Computed values

Compound, System, Method, Remark, Thermochemical reaction threshold ΔE(0 K) [eV]
gas-phase dissociative ionization e⁻ + AlCl(OEt) → Al(OEt) + Cl⁺ + 2 e⁻, -, PBE0-D3(BJ)//ωB97X-D3(BJ), not checked against measurements, 16.05
gas-phase DEA reaction YOCl + e⁻ → YO⁻ + Cl, -, ωB97M-V//ωB97X-D3(BJ), not checked against measurements, 3.47
electron-induced dipolar dissociation of gaseous InCl(OH)2 into InCl(OH)⁺ and OH⁻, -, r2SCAN-D4//ωB97X-D3(BJ), not checked against measurements, 9.76
gas-phase dissociative ionization e⁻ + SeMe(SMe) → Se(SMe)⁺ + CH3 + 2 e⁻, -, B2GP-PLYP-D3(BJ)//ωB97X-D3(BJ), not checked against measurements, 10.66
process SiCl2I(g) + e⁻ → SiClI(g) + Cl⁺(g) + 2e⁻, -, PBE0-D3(BJ)//ωB97X-D3(BJ), not checked against measurements, 16.02
gas-phase dissociative electron attachment e⁻ + SiMe2(OSiH3) → SiMe2 + SiH3O⁻, -, B2GP-PLYP-D3(BJ)//ωB97X-D3(BJ), not checked against measurements, 1.47
gas-phase DEA pathway from Ge(NH2)3 to the fragment anion NH2⁻ and its neutral counterpart Ge(NH2)2, -, CCSD(T)//ωB97X-D3(BJ), not checked against measurements, 0.72
gas-phase dissociative electron attachment e⁻ + SiMe2(OiPr) → SiMe2⁻ + OiPr, -, CCSD(T)//ωB97X-D3(BJ), not checked against measurements, 3.42
the gas-phase dissociative electron attachment e⁻ + HNEt2 → CH3CHNHCH2CH3⁻ + H, parent molecule: diethylamine, ωB97M-V//ωB97X-D3(BJ), not checked against measurements, 4.22
gas-phase dissociative electron attachment e⁻ + SnMe2F → SnMe2⁻ + F, -, B2GP-PLYP-D3(BJ)//ωB97X-D3(BJ), not checked against measurements, 3.27
gas-phase DEA pathway of Fe(CO)3(N2) with Fe(CO)2(N2)⁻ as the ionic fragment and CO as the neutral fragment, -, r2SCAN-D4//ωB97X-D3(BJ), not checked against measurements; the double hybrid and the other functionals disagree, -0.08
the gas-phase ion-pair formation e⁻ + In(dmae) → In⁺ + dmae⁻ + e⁻, dmae: 2-dimethylaminoethoxo, r2SCAN-D4//ωB97X-D3(BJ), not checked against measurements, 7.95
the gas-phase dissociative ionization e⁻ + AlH2(CF3) → AlH2⁺ + CF3 + 2 e⁻, -, CCSD(T)//ωB97X-D3(BJ), not checked against measurements, 10.52
the gas-phase dissociative ionization e⁻ + ReO(NMe2) → Re(NMe2)⁺ + O + 2 e⁻, -, CCSD(T)//ωB97X-D3(BJ), not checked against measurements; a large triples correction; a ground state's spin is unsure, 13.74
gas-phase DEA reaction MoOBr + e⁻ → MoBr⁻ + O, -, ωB97M-V//ωB97X-D3(BJ), not checked against measurements, 4.75
the gas-phase dissociative ionization e⁻ + CH3Cl → CH3⁺ + Cl + 2 e⁻, -, ωB97M-V//ωB97X-D3(BJ), -, 13.32
the gas-phase dissociative electron attachment e⁻ + Mg(OH)2 → Mg(OH) + OH⁻, -, CCSD(T)//ωB97X-D3(BJ), not checked against measurements, 2.96
gas-phase ion-pair formation e⁻ + Mo(NtBu)2H → Mo(NtBu)H⁻ + NtBu⁺ (rearranged) + e⁻, -, r2SCAN-D4//ωB97X-D3(BJ), not checked against measurements; a ground state's spin is unsure, 10.07
the gas-phase dissociative ionization e⁻ + Mo(NtBu)2(NMe2)2 → Mo(NtBu)2(NMe2)⁺ + NMe2 + 2 e⁻, -, PBE0-D3(BJ)//ωB97X-D3(BJ), not checked against measurements, 9.40
gas-phase dissociative ionization e⁻ + In(vinyl)3 → In(vinyl)2⁺ + C2H3 + 2 e⁻, -, PBE0-D3(BJ)//ωB97X-D3(BJ), not checked against measurements, 8.88
formation of the GeClBr⁺/Cl⁻ ion pair in electron collisions with free GeCl2Br molecules, -, r2SCAN-D4//ωB97X-D3(BJ), not checked against measurements, 8.34
gas-phase dissociative ionization e⁻ + Zr(iPr)(OMe)3 → Zr(iPr)(OMe)2⁺ (rearranged) + OCH3 + 2 e⁻, -, ωB97M-V//ωB97X-D3(BJ), not checked against measurements, 10.47
gas-phase ion-pair formation e⁻ + Hdmamp → (CH3)2NCHC(CH3)2OH⁺ + H⁻ + e⁻, parent molecule: 1-dimethylamino-2-methyl-2-propanol, PBE0-D3(BJ)//ωB97X-D3(BJ), not checked against measurements, 8.37
NbBr(g) + e⁻ → Nb(g) + Br⁻(g), -, PBE0-D3(BJ)//ωB97X-D3(BJ), not checked against measurements, 0.59
gas-phase dissociative ionization e⁻ + C5Me5 → C10H14 (SMILES C=C1C(C)=C(C)C(C)=C1C) + H⁺ + 2 e⁻, parent molecule: pentamethylcyclopentadienyl radical, CCSD(T)//ωB97X-D3(BJ), not checked against measurements, 15.67
gas-phase dissociative electron attachment e⁻ + 4-ClC6H4NH2 → C6H4Cl (SMILES Clc1cc[c]cc1) + NH2⁻, parent molecule: 4-chloroaniline, r2SCAN-D4//ωB97X-D3(BJ), not checked against measurements, 3.67
gas-phase dissociative ionization e⁻ + BMe2(O2CH) → BMe(O2CH)⁺ + CH3 + 2 e⁻, -, CCSD(T)//ωB97X-D3(BJ), not checked against measurements, 10.60
process CHF2CHF(g) + e⁻ → CHF2CF(g) + H⁺(g) + 2e⁻, "parent molecule: 1,2,2-trifluoroethyl radical", CCSD(T)//ωB97X-D3(BJ), not checked against measurements, 17.62
electron-impact cracking of P(OH)2 gas to P(OH)⁺ + OH + 2e⁻, -, r2SCAN-D4//ωB97X-D3(BJ), not checked against measurements, 12.56
gas-phase DEA pathway from Sc(SiH3)3 to the fragment anion SiH3⁻ and its neutral counterpart Sc(SiH3)2, -, r2SCAN-D4//ωB97X-D3(BJ), not checked against measurements; an electronic state is unsure, 0.91
gas-phase dissociative electron attachment e⁻ + SnMeCl → SnCl + CH3⁻, -, CCSD(T)//ωB97X-D3(BJ), not checked against measurements, 2.32
process CFI2(g) + e⁻ → CFI(g) + I⁺(g) + 2e⁻, -, B2GP-PLYP-D3(BJ)//ωB97X-D3(BJ), not checked against measurements, 11.79